Computed values

| compound | case | theory | remark | result |
|---|---|---|---|---|
| a-SiO2 slab with 4.1 surface OH per nm² | reaction O-H* + Ru(EtCp)2 → O-Ru(EtCp)* + EtCpH (Ru(EtCp)2 = bis(ethylcyclopentadienyl)ruthenium) at a full inhibitor layer of (dimethylamino)dimethyl(3,3,3-trifluoropropyl)silane (bound by SiMe2(C2H4CF3)(NMe2) + H* → SiC5H10F3* + C2H7N; 2.1 per nm²), less one molecule per cell,, lateral cell area 1.45 nm², under 10 Pa of gas | transition-state theory on rev-vdW-DF2//r²SCAN+rVV10 | not checked against measurements; from a constrained structure, not a true saddle; one patch of a glass that a learned potential made; the slab has a lower form; with estimated vibrations | Arrhenius activation energy of the reaction from the adsorbed state (250 °C) 2.52 eV; log10 of the rate constant of the reaction from the adsorbed state in s⁻¹ (250 °C) -13.2; log10 of the reverse rate constant in s⁻¹ (250 °C) 2.6; log10 of the reaction probability per collision (250 °C) -22.5 |
| amorphous Si3N4 with 4.3 NH2 and 4.3 NH per nm² | reaction N-H* + Ru(tmm)(CO)3 → N-Ru(CO)3(tmm·H)* (Ru(tmm)(CO)3 = tricarbonyl(trimethylenemethane)ruthenium) at a full inhibitor layer of pinacolborane (bound by HBpin + H* → BC6H12O2* + H2; 1.7 per nm²), 1.16 nm² cell, gas at 10 Pa | transition-state theory on HSE06-D3(BJ)//r²SCAN+rVV10 | not checked against measurements; its edge-sharing tetrahedra may be unusually reactive; one patch of a glass that a learned potential made; the slab has a lower form; with estimated vibrations | Arrhenius activation energy of the reaction from the adsorbed state (250 °C) 1.40 eV; log10 of the rate constant of the reaction from the adsorbed state in s⁻¹ (250 °C) -0.3; log10 of the reverse rate constant in s⁻¹ (250 °C) 7.5; log10 of the forward rate per site in s⁻¹, ignoring the reverse reaction (250 °C) -9.3 |
| TiN(100) (clean surface) | reaction Mo(CO)6 → Mo(CO)5* + CO* at a full inhibitor layer of acetylacetone (enol) (bound by Hacac → C5H7O2* + ½ H2; 3.4 per nm²), lateral cell area 1.78 nm², under 10 Pa of gas | transition-state theory on r²SCAN+rVV10 | not checked against measurements; its electronic state is in doubt; with estimated vibrations | Arrhenius activation energy of the reaction from the adsorbed state (250 °C) 1.53 eV; log10 of the prefactor of the reaction from the adsorbed state in s⁻¹ (250 °C) 10.6; log10 of the rate constant of the reaction from the adsorbed state in s⁻¹ (250 °C) -4.1; log10 of the forward rate per site in s⁻¹, ignoring the reverse reaction (250 °C) -13.8 |
| clean Mo(110) | reaction Mo(CO)6 → Mo(CO)5* + CO* at a full inhibitor layer of hexanethiol (bound by HexSH → C6H13S* + ½ H2; 5.9 per nm²), lateral cell area 1.54 nm², under 10 Pa of gas | transition-state theory on rev-vdW-DF2//r²SCAN+rVV10 | not checked against measurements; a structure isn't fully relaxed; from a constrained structure, not a true saddle; the inhibitors move aside, over an unknown barrier; the top may be a constrained point on the way into the layer; with estimated vibrations | Arrhenius activation energy of the reaction from the adsorbed state (250 °C) 5.36 eV; log10 of the rate constant of the reaction from the adsorbed state in s⁻¹ (250 °C) -39.6; log10 of the reaction probability per collision (250 °C) -54.2 |
| clean Co(0001) | reaction Ru(EtCp)2 → C14H17Ru* + H* (by C-H scission; Ru(EtCp)2 = bis(ethylcyclopentadienyl)ruthenium) at a full inhibitor layer of butylphosphonic acid (bound by BuPO3H2 → PC4H10O3* + ½ H2; 5.4 per nm²), less one molecule per cell,, lateral cell area 1.47 nm², under 10 Pa of gas | transition-state theory on optB88-vdW//r²SCAN+rVV10 | not checked against measurements; with estimated vibrations | Arrhenius activation energy of the reaction from the adsorbed state (250 °C) 2.23 eV; log10 of the rate constant of the reaction from the adsorbed state in s⁻¹ (250 °C) -8.4; log10 of the reverse rate constant in s⁻¹ (250 °C) 8.5; log10 of the reaction probability per collision (250 °C) -18.3 |
| amorphous HfO2 with 6.7 OH per nm² | reaction [C8H17S]* + HfCp(NMe2)3 → NMe2* + [C8H17S]Hf(C5H5)(NMe2)2 (HfCp(NMe2)3 = (cyclopentadienyl)tris(dimethylamido)hafnium) at a full inhibitor layer of 1-octanethiol (bound by OctSH + OH* → C8H17S* + H2O; 4.2 per nm²), 1.19 nm² cell, gas at 10 Pa | transition-state theory on r²SCAN+rVV10 | not checked against measurements; from a constrained structure, not a true saddle; one patch of a glass that a learned potential made; with estimated vibrations | Arrhenius activation energy of the reaction from the adsorbed state (250 °C) 4.15 eV; log10 of the prefactor of the reaction from the adsorbed state in s⁻¹ (250 °C) 8.1; log10 of the rate constant of the reaction from the adsorbed state in s⁻¹ (250 °C) -31.9; log10 of the reaction probability per collision (250 °C) -45.2 |
| amorphous MoO3 slab with a surface OH density of 4.1 per nm², modeling the native oxide on molybdenum | reaction RuCp2 → C10H9Ru* + H* (by C-H scission, and then H2O leaves to the gas, taking the surface's OH with it; RuCp2 = bis(cyclopentadienyl)ruthenium), lateral cell area 1.46 nm², under 10 Pa of gas | transition-state theory on rev-vdW-DF2//r²SCAN+rVV10 | this method missed its lab check on sticking probabilities; a lower path may exist; a spin crossing wasn't calculated; a structure isn't fully relaxed; an electron probably moves on adsorption; from a constrained structure, not a true saddle; its electronic state is in doubt; one patch of a glass that a learned potential made; the adsorbed molecule is an ion; the path was followed in a higher electronic state; with estimated vibrations | Arrhenius activation energy of the reaction from the adsorbed state (250 °C) 1.45 eV; log10 of the rate constant of the reaction from the adsorbed state in s⁻¹ (250 °C) -1.8 |
| disordered RuO2 layer on Ru(0001), with 3.8 OH per nm² (a model of ruthenium's native oxide) | reaction O-H* + Hf(NMe2)4 → O-Hf(NMe2)3* + HNMe2 (Hf(NMe2)4 = tetrakis(dimethylamido)hafnium) at a full inhibitor layer of pyridine (bound by pyridine → pyridine*; 1.9 per nm²), 1.57 nm² cell, gas at 10 Pa | transition-state theory on rev-vdW-DF2//r²SCAN+rVV10 | not checked against measurements; its electronic state is in doubt; one patch of a glass that a learned potential made; the reference layer relaxed to a lower form; with estimated vibrations | Arrhenius activation energy of the reaction from the adsorbed state (250 °C) 0.09 eV; log10 of the rate constant of the reaction from the adsorbed state in s⁻¹ (250 °C) 12.2; log10 of the reverse rate constant in s⁻¹ (250 °C) 5.8; log10 of the reaction probability per collision (250 °C) -0.1 |
| OH-terminated wurtzite ZnO(0001) with a bridging hydroxyl density of 5.6 nm⁻² | reaction [C6H6N]* + MoCl5 → Cl* + [C6H6N]MoCl4 at a full inhibitor layer of aniline (bound by aniline + OH* → C6H6N* + H2O; 4.9 per nm²), less one molecule per cell,, lateral cell area 1.44 nm², under 10 Pa of gas | transition-state theory on HSE06-D3(BJ)//r²SCAN+rVV10 | not checked against measurements; from a constrained structure, not a true saddle; its electronic state is in doubt; the adsorbed precursor is ionized, so this holds only at about one per cell; the polar slab has an unscreened field; the reference layer relaxed to a lower form; with estimated vibrations | Arrhenius activation energy of the reaction from the adsorbed state (400 °C) 1.07 eV; log10 of the rate constant of the reaction from the adsorbed state in s⁻¹ (400 °C) 4.0 |
| amorphous WO3 with 4.1 OH per nm² (a model of tungsten's native oxide), carrying the product of O-H* + Ru(dmpd)2 → O-Ru(dmpd)* + Hdmpd | reaction Ru(dmpd)* + H2 → RuH* + Hdmpd, 1.46 nm² cell, gas at 10 Pa | transition-state theory on HSE06-D3(BJ)//r²SCAN+rVV10 | not checked against measurements; one patch of a glass that a learned potential made; the precursor's own reaction is doubtful | Arrhenius activation energy of the reaction from the adsorbed state (250 °C) 0.38 eV; log10 of the rate constant of the reaction from the adsorbed state in s⁻¹ (250 °C) 9.1; log10 of the reverse rate constant in s⁻¹ (250 °C) 11.6; log10 of the forward rate per site in s⁻¹, ignoring the reverse reaction (250 °C) 3.3 |
| clean Cu(111) | reaction Ru(EtCp)2 → C14H17Ru* + H* (by C-H scission; Ru(EtCp)2 = bis(ethylcyclopentadienyl)ruthenium) at a full inhibitor layer of butylsilane (bound by SiH3(nBu) → SiC4H11* + ½ H2; 6.1 per nm²), lateral cell area 1.48 nm², under 10 Pa of gas | transition-state theory on optB88-vdW//r²SCAN+rVV10 | not checked against measurements; a surface atom is drawn up, over an unknown barrier; from a constrained structure, not a true saddle; with estimated vibrations | Arrhenius activation energy of the reaction from the adsorbed state (250 °C) 4.59 eV; log10 of the rate constant of the reaction from the adsorbed state in s⁻¹ (250 °C) -30.4; log10 of the reaction probability per collision (250 °C) -43.1 |
| clean distorted cubic-phase TaN(100) | reaction aniline → C6H6N* + H* (by C-H scission, on the surface's metal atoms), lateral cell area 1.54 nm², under 10 Pa of gas | transition-state theory on optB88-vdW//r²SCAN+rVV10 | r2SCAN+rVV10 missed its lab check on sticking probabilities; a structure isn't fully relaxed; its electronic state is in doubt; the ideal slab's distortion is peculiar to this cell | Arrhenius activation energy of the reaction from the adsorbed state (250 °C) 1.19 eV; log10 of the rate constant of the reaction from the adsorbed state in s⁻¹ (250 °C) 2.2; log10 of the reverse rate constant in s⁻¹ (250 °C) -0.5; log10 of the reaction probability per collision (250 °C) 0.0 |
| clean Ru(0001) | reaction Hf(NMe2)4 → C8H23HfN4* + H* (by C-H scission; Hf(NMe2)4 = tetrakis(dimethylamido)hafnium) at a full inhibitor layer of butyl(dimethylamino)dimethylsilane (bound by SiMe2(nBu)(NMe2) → SiC8H20N* + ½ H2; 1.9 per nm²), less one molecule per cell,, lateral cell area 1.57 nm², under 10 Pa of gas | transition-state theory on optB88-vdW//r²SCAN+rVV10 | not checked against measurements; a higher saddle may lie on the way; an unconfirmed saddle; the inhibitors move aside, over an unknown barrier; with estimated vibrations | Arrhenius activation energy of the reaction from the adsorbed state (250 °C) 0.36 eV; log10 of the rate constant of the reaction from the adsorbed state in s⁻¹ (250 °C) 9.6; log10 of the reaction probability per collision (250 °C) 0.0 |
| clean W(110) | reaction MoO2Cl2 → MoO2Cl2* (between the inhibitors) at a full inhibitor layer of butanethiol (bound by BuSH → C4H9S* + ½ H2; 6.1 per nm²), less one molecule per cell,, lateral cell area 1.48 nm², under 10 Pa of gas | transition-state theory on rev-vdW-DF2//r²SCAN+rVV10 | not checked against measurements; from a constrained structure, not a true saddle; the adsorbed precursor is ionized, so this holds only at about one per cell; the inhibitors move aside, over an unknown barrier; the reference layer relaxed to a lower form; the top may be a constrained point on the way into the layer; with estimated vibrations | Arrhenius activation energy of the reaction from the adsorbed state (400 °C) 0.37 eV; log10 of the rate constant of the reaction from the adsorbed state in s⁻¹ (400 °C) 9.4 |
| Si(110) covered by a monolayer of hydrogen (one atom bound to each uppermost Si) | reaction Si-H* + Hf(NEtMe)4 → Si-Hf(NEtMe)3* + HNEtMe (Hf(NEtMe)4 = tetrakis(ethylmethylamido)hafnium), lateral cell area 1.25 nm², under 10 Pa of gas | transition-state theory on r²SCAN+rVV10 | this method missed its lab check on sticking probabilities; a higher saddle may lie on the way; crowded by its periodic images | Arrhenius activation energy of the reaction from the adsorbed state (250 °C) 0.72 eV; log10 of the prefactor of the reaction from the adsorbed state in s⁻¹ (250 °C) 12.3; log10 of the rate constant of the reaction from the adsorbed state in s⁻¹ (250 °C) 5.3 |
| Cu2O(100) with a bridging-OH density of 5.6 nm⁻² (copper native-oxide model), holding the O-MoOF3* left when MoOF4 reacts with O-H* and releases HF | reaction MoOF3* + H2 → MoHOF2* + HF, lateral cell area 1.43 nm², under 10 Pa of gas | transition-state theory on rev-vdW-DF2//r²SCAN+rVV10 | not checked against measurements; the precursor's own reaction is doubtful | Arrhenius activation energy of the reaction from the adsorbed state (250 °C) 1.07 eV; log10 of the rate constant of the reaction from the adsorbed state in s⁻¹ (250 °C) -0.2; log10 of the reverse rate constant in s⁻¹ (250 °C) 11.6; Arrhenius activation energy of desorption of the gaseous product (250 °C) 0.38 eV; log10 of the rate constant of desorption of the gaseous product in s⁻¹ (250 °C) 11.6; log10 of the reaction probability per collision (250 °C) -13.3 |
| hydroxylated (0001) surface of hexagonal La2O3 with 10.0 OH groups per nm² | reaction [C4H9S]* + Ru(EtCp)2 → EtCp* + [C4H9S]Ru(EtCp) (Ru(EtCp)2 = bis(ethylcyclopentadienyl)ruthenium) at a full inhibitor layer of butanethiol (bound by BuSH + OH* → C4H9S* + H2O; 5.8 per nm²), lateral cell area 1.20 nm², under 10 Pa of gas | transition-state theory on r²SCAN+rVV10 | not checked against measurements; crowded by its periodic images; from a constrained structure, not a true saddle; the slab has a lower form; the surface has many forms, and lower ones may exist; with estimated vibrations | Arrhenius activation energy of the reaction from the adsorbed state (250 °C) 10.52 eV; log10 of the prefactor of the reaction from the adsorbed state in s⁻¹ (250 °C) 12.8; log10 of the rate constant of the reaction from the adsorbed state in s⁻¹ (250 °C) -88.5 |
| amorphous Al2O3 with 7.2 × 10¹⁴ F atoms/cm² | reaction F* + MoCl5 → Cl* + MoFCl4 at a full inhibitor layer of aniline (bound by aniline → aniline*; 0.9 per nm²), lateral cell area 1.11 nm², under 10 Pa of gas | transition-state theory on optB88-vdW//r²SCAN+rVV10 | not checked against measurements; from a constrained structure, not a true saddle; one patch of a glass that a learned potential made; the products lie above the transition state; the slab has a lower form; with estimated vibrations | Arrhenius activation energy of the reaction from the adsorbed state (400 °C) 0.65 eV; log10 of the rate constant of the reaction from the adsorbed state in s⁻¹ (400 °C) 8.3; log10 of the reaction probability per collision (400 °C) -2.9 |
| Si0.5Ge0.5(100)-2×1 surface with one hydrogen atom bonded to each end of every dimer | reaction Ge-H* + SiCl4 → Ge-Cl* + SiHCl3, lateral cell area 1.22 nm², under 10 Pa of gas | transition-state theory on optB88-vdW//r²SCAN+rVV10 | r2SCAN+rVV10 missed its lab check on sticking probabilities; one random arrangement of the alloy | Arrhenius activation energy of the reaction from the adsorbed state (250 °C) 1.36 eV; log10 of the rate constant of the reaction from the adsorbed state in s⁻¹ (250 °C) -1.0; log10 of the reverse rate constant in s⁻¹ (250 °C) -1.6; log10 of the reaction probability per collision (250 °C) -13.5 |
| AlN(0001), with NH2 on three in four of the top Al atoms and NH3 on the rest, carrying the product of N-H* + Ru(EtCp)(dmpd) → N-Ru(EtCp)* + Hdmpd | reaction Ru(EtCp)* + H2 → RuH* + EtCpH, lateral cell area 1.00 nm², under 10 Pa of gas | transition-state theory on r²SCAN+rVV10 | not checked against measurements; a lower path may exist; a structure isn't fully relaxed; the polar slab has an unscreened field; the precursor's own reaction is doubtful; the saddle covers only part of the step; the saddle may be that of another motion | Arrhenius activation energy of the reaction from the adsorbed state (250 °C) 2.07 eV; log10 of the prefactor of the reaction from the adsorbed state in s⁻¹ (250 °C) 11.9; log10 of the rate constant of the reaction from the adsorbed state in s⁻¹ (250 °C) -8.1; log10 of the reverse rate constant in s⁻¹ (250 °C) 5.6; log10 of the forward rate per site in s⁻¹, ignoring the reverse reaction (250 °C) -14.5 |